Formula & Functional & Transition-state Ru–C bond length for the bond being broken [Å] & C-H bond length in the transition state (forming bond) [Å] & Magnitude of the TS imaginary frequency with the slab atoms held fixed [cm-1] & Transition-state net Bader charge of the adsorbate [e] & ΔZPE‡ (forward) [eV] \\
\hline
the reaction Ru(CH3)F4* + H* → RuF4* + CH4* on Ru(0001) & rev-vdW-DF2 & 2.12 & 1.95 & 221 & -1.25 & 0.07 \\